Calculations on a C atom (bonded to 3 H and N; one of 6 alike) of intact adsorbed HfCp(NMe2)3 on adsorbate-free Pd(111) (adsorbate coverage of 0.95 per nm²) with r2SCAN on r2SCAN+rVV10 geometries yield a Bader charge on C in the ground state of 0.31 e, a Bader charge of C with the core hole (hole charge included) of -0.79 e and an adsorbate's uptake of Bader electrons in response to core ionisation (overstates the charge transfer) of 0.59.

With RPBE-D3//r2SCAN+rVV10, we obtain for SiMe3F adsorbed on bare monoclinic ZrO2(-111) (coverage 0.75 per nm², reacted: split into SiC3H9 (on O) and F (on Zr), 1 Si-F bond opened) (remark: not checked against measurements; other products may be lower) a reactive adsorption energy from the gas (negative if exothermic) of -1.64 eV.

With r2SCAN meta-GGA, we obtain for an O atom (bonded to 3 In and 1 Ga; to 3 In without the defect; 2.71 Å from the defect) at interstitial H (charge +1; as a hydroxyl; nearest metals Zn at 2.3 Å, Ga at 2.5 Å, Ga at 2.6 Å, In at 2.6 Å and In at 2.9 Å) in amorphous In-Ga-Zn oxide (In:Ga:Zn = 2:1:3) (remark: not checked against measurements; a learned potential made the glass; without the cell's charged background, about 0.2 eV higher per unit of positive charge; with the core hole its sign may differ) an O 1s binding energy shift in the initial-state approximation, relative to the O mean in the pristine film of 0.16 eV and an initial-state chemical shift of the O 1s XPS binding energy from the same atom's defect-free value of 0.20 eV.

With HSE06 hybrid DFT, we obtain for a C atom (bonded to 4 Si at 1.89 to 1.90 Å; 3.2 Å from the defect's centre; 3.2 Å into the 4H-SiC from the interface at the C face (000-1) of 4H-SiC) at interstitial H (charge +1; 2.3 Å into the 4H-SiC from the interface at the C face (000-1) of 4H-SiC) in a stack of nitrided SiO₂/4H-SiC (polar faces) (remark: one small model of the interface) a ground-state IAO charge of C of -1.06 e.

With r2SCAN meta-GGA, we obtain for Ga on Si's site near the interface of SiO2 on the polar faces of Al0.25Ga0.75N (2.3 Å into the amorphous SiO2 from interface 1, the metal face, (0001), of Al0.25Ga0.75N against SiO2, at a site bonded to 4 O) (remark: one site in one model; shallow levels aren't counted) a charge state stable throughout the band gap of Al₀.₂₅Ga₀.₇₅N of -1 e.

With harmonic transition-state theory on optB88-vdW//rev-vdW-DF2, we obtain for the Si₃H₈* → SiH₃SiHSiH₃* + H* step on Si-terminated Mo₃Si(110) at a N(CH₃)₂ precoverage of 3.7 nm⁻² (slab cell with a surface area of 1.35 nm²) (remark: the same calculation in rev-vdW-DF2 missed its lab check on clean surfaces' barriers; the layer rearranges into a higher form than its reference, and a lower one may exist; the search may have missed a lower arrangement of the layer) a log₁₀ of the reaction probability per gas-surface collision at 300 °C, without blocking by the layer of 0.0.

With r2SCAN+rVV10, we obtain for an antipolar Pbca Hf₀.₅Zr₀.₅O₂ (100) slab in vacuum (6 cation layers) (hkl for a 10.0 × 5.2 × 5.1 Å cell, Hf/Zr planes alternating, +2 O (peroxide) per face per 27 Å²) (remark: not checked against measurements; rough) a triplet–singlet energy difference (positive when the singlet is lower) of 3.2 eV.

Calculations on the gas-phase dissociation W(O)Et4⁺ (rearranged) → WEt4 + O⁺ with ωB97M-V//ωB97X-D3(BJ) (remark: not checked against measurements) yield a 0 K dissociation energy of 13.24 eV.

Calculations on the reaction BI3* → BI2* + I* on Mo(110) with optB88-vdW//rev-vdW-DF2 (remark: the same calculation in rev-vdW-DF2 missed its lab check; no saddle, as the path falls straight to the products; a reactant or product has no intact minimum; further bonds break past the saddle) yield an Ea along the proposed path (from the adsorbed reactant) of 0.01 eV and a highest energy on the proposed pathway, relative to the vapor-phase reactant of -1.48 eV.

Calculations on an ordered monolayer of the amine C10H6F17N (R-NH2 → RNH2*, R = 1H,1H,2H,2H-perfluorodecyl) on bare rutile GeO2(110) with rev-vdW-DF2 (remark: not checked against measurements; sensitive to the slab's thickness; a small difference, which magnifies errors) yield a differential reaction energy per molecule from 2.24 to 2.80 molecules/nm² (negative = favorable) of -2.4 eV and a differential reaction energy per molecule from 2.80 to 3.74 molecules/nm² (negative = favorable) of -1.1 eV.

Calculations on an In atom (bonded to 6 O; 3.72 Å from the defect) at interstitial H (charge -1; as a hydroxyl; nearest metals In at 2.5 Å, In at 2.7 Å, In at 2.8 Å, Ga at 2.8 Å and Ga at 2.9 Å) in amorphous In-Ga-Zn oxide (In:Ga:Zn = 10:1:1) with r2SCAN meta-GGA (remark: such values missed their lab check, which had only other elements; a learned potential made the glass; it may ionize in a larger cell; metals trap two of the electrons, and in HSE06 such forms are almost never as stable as charge +1) yield a QCC C_Q for In-115 of 141 MHz and an asymmetry ηQ of the quadrupole coupling tensor of 0.88.

Calculations on AlN with dual cation substitution by Mg (8.33%) and Ti (8.33%) in the layered-hexagonal (h-BN-type) phase, layers held planar (in-plane cell vectors of the wurtzite phase's (0001) plane scaled by +2% biaxial strain, one special quasi-random Al₄₀Mg₄Ti₄N₄₈ cell) with HSE06 on r2SCAN+rVV10 geometries (remark: not checked against measurements) yield a highest occupied eigenvalue with the wurtzite film's set to zero (anion alignment) of 0.91 eV and an energy of the lowest unoccupied state measured from the wurtzite film's, with the anions as the common reference of 0.07 eV.